Computed values

Within DFT (r2SCAN), ZrRhSi (zirconium rhodium silicide) (Pnma, #62) is found to have an a-axis plasma energy of 2.5 eV, a plasma frequency along the b axis of 3.2 eV and a plasma frequency ωp along c of 3.4 eV.